Computed values

amorphous InGaZnO4 of low density (4.75 g/cm³), O atom (bonded to 1 In and 2 Ga at 1.85 to 2.24 Å), defect-free, quenched sample 2
functional: DFT-r2SCAN
remark: such values missed their lab check; a learned potential made the glass
¹⁷O NMR quadrupolar coupling parameter C_Q: -4.90 MHz
asymmetry parameter of the nuclear quadrupole interaction: 0.59

amorphous In-Zn oxide (In:Zn = 2:1), O atom (bonded to 2 In and 2 Zn at 1.98 to 2.19 Å), defect-free, quenched sample 2
functional: HSE06 on r2SCAN geometries
remark: such values missed their lab check; a learned potential made the glass
¹⁷O NMR quadrupolar coupling parameter C_Q: 2.23 MHz